First-principles data

* N vacancy near the interface of SiO2 on Si3N4 (model 2), 0.0 Å into the amorphous Si3N4 from interface 1: HSE06 (remark: one site in one model; the glass itself may hold the carrier; the defect moves or rebonds away from this site; includes a wider rearrangement of the stack; its rebonding leaves an atom further out short of a bond; an unsure charge correction; this method missed its lab check) thermodynamic transition level ε(+3/+1) relative to the valence band maximum of amorphous Si$_3$N$_4$ 0.77 eV